DFT results

compound  symmetry  case  method  result
tetragonal SrSc₂NiO₅  I4/mcm  -  PBE+U  largest spin moment on one atom 1.690 μB
HgZnSeTe  P3m1  -  hybrid DFT (HSE06)  calculated smallest direct gap 0.524 eV
monoclinic HfScTi₂Si₄  Pm  -  DFT-PBE  density of states within about 0.2 eV of the Fermi level 0.471 states/eV per atom
tetragonal Cd₆ZnS₇  I4̄m2  (110)-plane biaxial strain: -2%  Stillinger-Weber (force field)  energy relative to the unstrained cell 7.437 meV/atom; mean in-plane stress, positive in tension -2.571 GPa